First-principles data

transition-state theory on rev-vdW-DF2//r2SCAN+rVV10 (no better than guessing on published processes) gives the initial uptake of MoCl5 after the inhibitor acetylacetone (enol) (100 Pa; a layer with a one-molecule gap in each cell wherever it stays) on amorphous Si3N4 with 4.3 NH2 and 4.3 NH per nm² versus amorphous SiO2 with 4.1 OH per nm² (precursor at 10 Pa) (remark: this method missed its lab check on sticking probabilities; first steps on ideal surfaces, not a film's selectivity; one patch of a glass that a learned potential made; the limits are for a further step that takes 1 s or no time; the slab has a lower form; this approach missed its lab check on selectivity; uptake on Si3N4 may be too high; uptake on SiO2 may be too low) a lower limit of log10 of the uptake rate on Si3N4 over that on SiO2 at 550 °C of 1.5 and a log10 of the Si3N4/SiO2 uptake rate ratio, upper limit, at 550 °C of 2.5.